monoclinic AgTi₄Si₄ in No. 12 was studied in DFT-r2SCAN, where its C11 equals 285 GPa, its C12 equals 98.8 GPa, its C13 equals 70.6 GPa, its C22 equals 224 GPa, its C23 equals 111 GPa and its C33 equals 257 GPa.
Within DFT-r2SCAN, Mg7Pd2Ga2 in C2/m is found to have a C46 of 5.6 GPa.
Al8O5(BO4)(BO3)3 in C2/m was studied in DFT-r2SCAN, where its C11 equals 224 GPa, its C12 equals 89.1 GPa, its C13 equals 110 GPa, its C22 equals 390 GPa, its C23 equals 100 GPa and its C33 equals 242 GPa.
Within DFT-r2SCAN, rhombohedral SnAgSe₂ in No. 166 is found to have a C11 of 107 GPa, a C12 of 46.7 GPa, a C13 of 51.4 GPa, a C33 of 91.6 GPa, a C44 of 30.9 GPa and a C14 of 8.0 GPa.
rhombohedral FeBr₃ in No. 148 was studied in r²SCAN+U+rVV10, where its C15 equals -1.0 GPa.
tetragonal AuPtCaGe₂ in No. 129 was studied in DFT-r2SCAN, where its C11 equals 151 GPa, its C12 equals 61.1 GPa, its C13 equals 94.2 GPa, its C33 equals 155 GPa, its C44 equals 25.6 GPa and its C66 equals 13.4 GPa.
SnGe in F-43m was studied in DFT-r2SCAN, where its C11 equals 88.9 GPa, its C12 equals 37.4 GPa and its C44 equals 45.7 GPa.
monoclinic IrTeSe₄ in No. 12 was studied in r²SCAN+rVV10, where its C44 equals 45.9 GPa, its C55 equals 31.4 GPa, its C66 equals 14.4 GPa, its C15 equals -34.4 GPa, its C25 equals 4.9 GPa and its C35 equals -16.2 GPa.